Relaxed structures from a DFT study of these cases:
- a layer of atomic H on the Si-terminated PtSi(011) surface; axes b < a < c, 10.1 H atoms/nm²
- subsurface interstitial H under the Si-terminated PtSi(011) surface; axes b < a < c
- inward diffusion of H at the Si-terminated PtSi(011) surface; axes b < a < c
- outward diffusion of H at the Si-terminated PtSi(011) surface; axes b < a < c
- the transition state for diffusion of H into the Si-terminated PtSi(011) surface; axes b < a < c

They can include metastable forms, forms that only their symmetry keeps from distorting, and reference structures, such as a clean host or a free molecule. Many lattices were held, and may come from another functional. Learned potentials proposed many of the starting structures, and made any amorphous part.

A slab (8 H, 32 Pt and 32 Si atoms), relaxed in rev-vdW-DF2 with the first 20 atoms held:
72
Lattice="8.9815 0 0 -1.863 8.7861 0 0 0 24.9" pbc="T T F"
Si 0.197 2.176 5.5
Si 5.962 3.749 5.5
Si 3.756 6.569 5.5
Si 0.54 8.143 5.5
Pt 2.426 1.629 6.359
Pt 6.959 1.682 6.359
Pt 5.985 6.022 6.359
Pt 1.537 6.075 6.359
Pt -0.69 4.241 6.709
Pt 3.758 4.189 6.709
Pt -1.664 8.582 6.709
Pt 2.869 8.634 6.709
Si 4.755 2.121 7.567
Si 1.539 3.695 7.567
Si -0.667 6.514 7.567
Si 5.098 8.088 7.567
Si 1.659 0.991 8.597
Si 7.425 2.565 8.597
Si 5.218 5.384 8.597
Si 2.002 6.958 8.597
Pt 3.866 0.459 9.493
Pt 8.398 0.515 9.513
Pt 2.98 4.913 9.488
Pt 7.418 4.865 9.487
Pt 5.2 3.036 9.823
Pt 0.733 3.075 9.79
Pt -0.221 7.426 9.821
Pt 4.298 7.463 9.822
Si 2.977 2.548 10.625
Si 0.752 5.338 10.645
Si 6.166 0.949 10.668
Si 6.541 6.954 10.655
Si -0.148 1.393 11.739
Si 6.624 4.244 11.714
Si 3.442 5.811 11.72
Si 1.221 8.609 11.726
Pt -0.123 3.691 12.554
Pt 4.414 3.743 12.634
Pt 3.448 8.09 12.632
Pt -1.006 8.132 12.665
Pt 2.153 1.888 12.798
Pt 1.228 6.254 12.847
Pt 6.631 1.888 12.88
Pt 5.732 6.317 12.853
Si 4.388 1.382 13.75
Si 2.156 4.149 13.676
Si -1.013 5.793 13.747
Si 5.74 8.61 13.798
Si 8.007 3.157 14.834
Si 1.243 0.318 14.947
Si 4.807 4.725 14.902
Si 2.554 7.539 14.894
Pt 1.293 2.675 15.544
Pt 5.759 2.601 15.605
Pt 0.294 6.968 15.624
Pt 4.853 7.07 15.596
Pt 2.552 5.216 15.771
Pt 3.523 0.818 16.018
Pt 7.058 5.18 15.977
Pt 8.055 0.794 16.104
Si 3.55 3.135 16.713
Si 5.711 0.111 16.844
Si 0.357 4.679 16.763
Si 7.143 7.444 16.841
H 6.695 1.853 16.925
H 6.581 4.982 17.529
H 3.006 0.63 17.558
H 8.592 1.25 17.577
H 3.69 3.412 18.179
H 0.337 4.41 18.237
H 7.328 7.501 18.321
H 3.84 8.769 18.331

A slab (8 H, 32 Pt and 32 Si atoms), relaxed in rev-vdW-DF2 with the first 20 atoms held:
72
Lattice="8.9815 0 0 -1.863 8.7861 0 0 0 24.9" pbc="T T F"
Si 0.197 2.176 5.5
Si 5.962 3.749 5.5
Si 3.756 6.569 5.5
Si 0.54 8.143 5.5
Pt 2.426 1.629 6.359
Pt 6.959 1.682 6.359
Pt 5.985 6.022 6.359
Pt 1.537 6.075 6.359
Pt -0.69 4.241 6.709
Pt 3.758 4.189 6.709
Pt -1.664 8.582 6.709
Pt 2.869 8.634 6.709
Si 4.755 2.121 7.567
Si 1.539 3.695 7.567
Si -0.667 6.514 7.567
Si 5.098 8.088 7.567
Si 1.659 0.991 8.597
Si 7.425 2.565 8.597
Si 5.218 5.384 8.597
Si 2.002 6.958 8.597
Pt 3.87 0.459 9.51
Pt 8.387 0.512 9.484
Pt 7.418 4.849 9.52
Pt 2.975 4.91 9.475
Pt 5.185 3.038 9.808
Pt 0.734 3.051 9.823
Pt -0.229 7.438 9.781
Pt 4.297 7.46 9.843
Si 6.158 0.95 10.649
Si 0.739 5.328 10.579
Si 2.98 2.555 10.672
Si 6.542 6.948 10.659
Si -0.149 1.415 11.716
Si 6.633 4.226 11.743
Si 3.442 5.816 11.719
Si 1.236 8.621 11.733
Pt -1.05 8.127 12.563
Pt -0.119 3.663 12.652
Pt 4.403 3.755 12.65
Pt 3.442 8.067 12.719
Pt 6.621 1.885 12.821
Pt 1.164 6.243 12.753
Pt 2.169 1.859 12.871
Pt 5.719 6.31 12.872
Si 2.16 4.182 13.702
Si -1.048 5.764 13.746
Si 4.413 1.398 13.784
Si 5.757 8.617 13.756
H 1.023 7.376 14.122
Si 1.257 0.384 14.926
Si 4.865 4.78 14.928
Si 8.037 3.183 14.955
Si 2.716 7.654 15.1
Pt 5.755 2.619 15.56
Pt 1.366 2.736 15.593
Pt 0.345 7.06 15.69
Pt 4.968 7.099 15.673
Pt 2.597 5.303 15.795
Pt 8.049 0.883 15.976
Pt 7.144 5.24 16.03
Pt 3.552 0.869 16.082
Si 3.605 3.196 16.71
Si 0.421 4.721 16.805
Si 7.165 7.555 16.842
Si 5.857 0.371 16.87
H 8.193 1.436 17.509
H 3.028 0.697 17.622
H 6.683 4.989 17.579
H 3.764 3.524 18.163
H 5.817 0.154 18.347
H 0.441 4.458 18.279
H 7.341 7.69 18.319

A slab (8 H, 32 Pt and 32 Si atoms), relaxed in rev-vdW-DF2 with the first 20 atoms held:
72
Lattice="8.9815 0 0 -1.863 8.7861 0 0 0 24.9" pbc="T T F"
Si 0.197 2.176 5.5
Si 5.962 3.749 5.5
Si 3.756 6.569 5.5
Si 0.54 8.143 5.5
Pt 2.426 1.629 6.359
Pt 6.959 1.682 6.359
Pt 5.985 6.022 6.359
Pt 1.537 6.075 6.359
Pt -0.69 4.241 6.709
Pt 3.758 4.189 6.709
Pt -1.664 8.582 6.709
Pt 2.869 8.634 6.709
Si 4.755 2.121 7.567
Si 1.539 3.695 7.567
Si -0.667 6.514 7.567
Si 5.098 8.088 7.567
Si 1.659 0.991 8.597
Si 7.425 2.565 8.597
Si 5.218 5.384 8.597
Si 2.002 6.958 8.597
Pt 3.863 0.458 9.524
Pt 8.39 0.511 9.499
Pt 2.98 4.904 9.466
Pt 7.419 4.853 9.508
Pt 5.186 3.034 9.81
Pt 0.73 3.054 9.81
Pt -0.225 7.439 9.796
Pt 4.288 7.461 9.84
Si 0.745 5.327 10.579
Si 6.543 6.956 10.639
Si 6.155 0.947 10.654
Si 2.975 2.557 10.661
Si -0.14 1.397 11.732
Si 6.621 4.213 11.721
Si 3.42 5.809 11.712
Si 1.228 8.615 11.757
Pt -0.129 3.659 12.63
Pt -1.023 8.12 12.623
Pt 4.406 3.755 12.662
Pt 3.405 8.066 12.738
Pt 2.159 1.885 12.844
Pt 6.622 1.869 12.826
Pt 1.176 6.219 12.766
Pt 5.681 6.325 12.814
Si 2.166 4.187 13.726
Si -1.108 5.724 13.664
Si 4.4 1.412 13.78
Si 5.761 8.612 13.76
H 0.529 6.814 14.315
Si 4.87 4.779 14.937
Si 1.282 0.353 14.976
Si 8.051 3.191 14.954
Si 2.672 7.64 15.079
Pt 5.769 2.624 15.568
Pt 1.367 2.735 15.581
Pt 4.948 7.109 15.639
Pt 2.62 5.297 15.835
Pt 8.046 0.888 15.979
Pt 7.172 5.279 15.976
Pt 0.427 7.112 15.984
Pt 3.555 0.89 16.071
Si 3.615 3.204 16.724
Si 0.427 4.713 16.82
Si 5.854 0.356 16.852
Si 7.112 7.566 16.878
H 8.193 1.44 17.512
H 6.711 5.022 17.527
H 3.061 0.759 17.628
H 3.777 3.508 18.183
H 5.814 0.128 18.328
H 0.364 4.348 18.272
H 7.162 7.66 18.369

A slab (8 H, 32 Pt and 32 Si atoms), relaxed in rev-vdW-DF2 with the first 20 atoms held:
72
Lattice="8.9815 0 0 -1.863 8.7861 0 0 0 24.9" pbc="T T F"
Si 0.197 2.176 5.5
Si 5.962 3.749 5.5
Si 3.756 6.569 5.5
Si 0.54 8.143 5.5
Pt 2.426 1.629 6.359
Pt 6.959 1.682 6.359
Pt 5.985 6.022 6.359
Pt 1.537 6.075 6.359
Pt -0.69 4.241 6.709
Pt 3.758 4.189 6.709
Pt -1.664 8.582 6.709
Pt 2.869 8.634 6.709
Si 4.755 2.121 7.567
Si 1.539 3.695 7.567
Si -0.667 6.514 7.567
Si 5.098 8.088 7.567
Si 1.659 0.991 8.597
Si 7.425 2.565 8.597
Si 5.218 5.384 8.597
Si 2.002 6.958 8.597
Pt 3.864 0.465 9.496
Pt 8.395 0.516 9.497
Pt 2.973 4.91 9.496
Pt 7.423 4.859 9.498
Pt 5.202 3.039 9.812
Pt 0.734 3.067 9.81
Pt -0.221 7.432 9.811
Pt 4.294 7.46 9.811
Si 6.164 0.944 10.648
Si 2.983 2.56 10.644
Si 0.741 5.337 10.646
Si 6.542 6.953 10.65
Si -0.138 1.411 11.728
Si 6.636 4.23 11.728
Si 3.423 5.806 11.726
Si 1.214 8.622 11.726
Pt -0.128 3.687 12.628
Pt 4.413 3.747 12.63
Pt -1.008 8.14 12.629
Pt 3.433 8.08 12.629
Pt 2.163 1.912 12.826
Pt 6.625 1.874 12.835
Pt 1.202 6.266 12.832
Pt 5.723 6.305 12.835
Si 4.389 1.395 13.742
Si 2.172 4.196 13.737
Si -1.031 5.786 13.743
Si 5.73 8.589 13.744
Si 1.196 0.341 14.916
Si 7.964 3.148 14.919
Si 4.758 4.733 14.918
Si 2.541 7.542 14.917
Pt 5.681 2.588 15.566
Pt 1.279 2.688 15.56
Pt 0.256 6.98 15.56
Pt 4.835 7.08 15.569
Pt 3.466 0.811 15.973
Pt 7.969 0.835 15.974
Pt 2.546 5.232 15.968
Pt 7.026 5.204 15.976
Si 5.741 0.28 16.78
Si 3.538 3.108 16.775
Si 0.32 4.671 16.777
Si 7.103 7.501 16.776
H 2.946 0.6 17.508
H 8.07 1.387 17.509
H 6.504 4.983 17.509
H 2.66 5.791 17.5
H 0.252 4.43 18.25
H 5.675 0.048 18.255
H 3.743 3.225 18.251
H 7.311 7.619 18.251

A slab (8 H, 32 Pt and 32 Si atoms), relaxed in rev-vdW-DF2 with the first 20 atoms held:
72
Lattice="8.9815 0 0 -1.863 8.7861 0 0 0 24.9" pbc="T T F"
Si 0.197 2.176 5.5
Si 5.962 3.749 5.5
Si 3.756 6.569 5.5
Si 0.54 8.143 5.5
Pt 2.426 1.629 6.359
Pt 6.959 1.682 6.359
Pt 5.985 6.022 6.359
Pt 1.537 6.075 6.359
Pt -0.69 4.241 6.709
Pt 3.758 4.189 6.709
Pt -1.664 8.582 6.709
Pt 2.869 8.634 6.709
Si 4.755 2.121 7.567
Si 1.539 3.695 7.567
Si -0.667 6.514 7.567
Si 5.098 8.088 7.567
Si 1.659 0.991 8.597
Si 7.425 2.565 8.597
Si 5.218 5.384 8.597
Si 2.002 6.958 8.597
Pt 3.87 0.455 9.542
Pt 8.405 0.502 9.49
Pt 2.956 4.908 9.466
Pt 7.425 4.862 9.502
Pt 0.725 3.065 9.819
Pt 5.181 3.055 9.77
Pt -0.218 7.429 9.812
Pt 4.291 7.441 9.848
Si 6.187 0.946 10.589
Si 0.735 5.328 10.646
Si 2.959 2.549 10.652
Si 6.548 6.959 10.669
Si -0.126 1.372 11.732
Si 6.665 4.277 11.727
Si 3.394 5.845 11.697
Si 1.227 8.591 11.763
H 4.978 2.189 12.403
Pt 4.38 3.828 12.56
Pt -0.151 3.632 12.655
Pt 3.436 8.044 12.736
Pt -1.008 8.103 12.655
Pt 6.629 1.805 12.818
Pt 1.195 6.23 12.833
Pt 2.164 1.865 12.871
Pt 5.739 6.298 12.88
Si 2.116 4.141 13.708
Si -1.02 5.771 13.792
Si 5.754 8.568 13.785
Si 4.329 1.243 13.88
Si 4.801 4.719 14.912
Si 1.221 0.315 14.969
Si 7.969 3.128 14.954
Si 2.568 7.52 15.022
Pt 5.673 2.548 15.535
Pt 1.289 2.663 15.605
Pt 0.282 6.964 15.638
Pt 4.868 7.049 15.643
Pt 2.533 5.2 15.794
Pt 7.981 0.822 16.001
Pt 7.049 5.172 16.028
Pt 3.481 0.777 16.136
Si 3.54 3.12 16.719
Si 0.338 4.673 16.804
Si 7.111 7.48 16.828
Si 5.782 0.232 16.868
H 8.08 1.378 17.537
H 6.552 4.93 17.566
H 2.966 0.558 17.666
H 3.754 3.459 18.163
H 5.769 0.007 18.346
H 0.338 4.43 18.282
H 7.302 7.603 18.305

A slab (8 H, 32 Pt and 32 Si atoms), relaxed in rev-vdW-DF2 with the first 20 atoms held:
72
Lattice="8.9815 0 0 -1.863 8.7861 0 0 0 24.9" pbc="T T F"
Si 0.197 2.176 5.5
Si 5.962 3.749 5.5
Si 3.756 6.569 5.5
Si 0.54 8.143 5.5
Pt 2.426 1.629 6.359
Pt 6.959 1.682 6.359
Pt 5.985 6.022 6.359
Pt 1.537 6.075 6.359
Pt -0.69 4.241 6.709
Pt 3.758 4.189 6.709
Pt -1.664 8.582 6.709
Pt 2.869 8.634 6.709
Si 4.755 2.121 7.567
Si 1.539 3.695 7.567
Si -0.667 6.514 7.567
Si 5.098 8.088 7.567
Si 1.659 0.991 8.597
Si 7.425 2.565 8.597
Si 5.218 5.384 8.597
Si 2.002 6.958 8.597
Pt 3.862 0.448 9.519
Pt 8.403 0.509 9.482
Pt 2.961 4.912 9.472
Pt 7.423 4.86 9.522
Pt 0.737 3.072 9.834
Pt 5.18 3.053 9.773
Pt -0.228 7.424 9.803
Pt 4.297 7.436 9.84
Si 6.155 0.938 10.546
Si 2.978 2.548 10.654
Si 0.739 5.337 10.655
Si 6.545 6.956 10.69
Si -0.137 1.403 11.727
Si 6.653 4.253 11.742
Si 3.432 5.835 11.713
Si 1.23 8.605 11.75
Pt 4.371 3.76 12.56
Pt -1.013 8.129 12.646
Pt 6.56 1.876 12.693
Pt -0.128 3.657 12.715
Pt 3.466 8.077 12.683
Pt 1.22 6.268 12.823
Pt 2.147 1.876 12.851
Pt 5.756 6.297 12.919
Si 4.382 1.381 13.738
Si 2.168 4.177 13.682
Si -0.991 5.794 13.802
Si 5.738 8.643 13.779
H 6.563 2.925 14.119
Si 1.276 0.366 14.942
Si 4.842 4.791 14.908
Si 2.641 7.602 14.969
Si 8.11 3.231 15.132
Pt 1.398 2.714 15.614
Pt 0.346 7.029 15.599
Pt 5.738 2.64 15.65
Pt 4.919 7.115 15.682
Pt 2.594 5.279 15.759
Pt 3.569 0.859 16.024
Pt 8.062 0.877 16.014
Pt 7.105 5.251 16.087
Si 3.58 3.195 16.736
Si 0.441 4.797 16.836
Si 7.202 7.556 16.839
Si 5.832 0.313 16.853
H 3.076 0.639 17.569
H 8.242 1.391 17.557
H 6.598 5.047 17.624
H 3.721 3.49 18.196
H 5.765 0.104 18.331
H 0.463 4.546 18.312
H -1.537 7.688 18.307
